{"compound": "NbWC2", "space_group": "P4/mmm", "system": "(110) surface, 8.8 Å film", "method": "DFT-PBE", "density of states within about 0.2 eV of the Fermi level [states/eV per atom]": 0.528}
{"compound": "NbMnSi2", "space_group": "P21, #4", "system": "(001) slab, thickness t = 4.8 Å", "method": "DFT-PBEsol", "remark": "doubtful", "density of states within about 0.2 eV of the Fermi level [states/eV per atom]": 0.648}
{"compound": "MoGeSi", "space_group": "I4mm", "system": "(110) surface, 4.6 Å film", "method": "DFT (LDA)", "density of states within about 0.2 eV of the Fermi level [states/eV per atom]": 0.750}
{"compound": "CuAu2", "space_group": "C2/c", "system": "(001) surface, 4.6 Å film", "method": "DFT (LDA)", "density of states within about 0.2 eV of the Fermi level [states/eV per atom]": 0.301}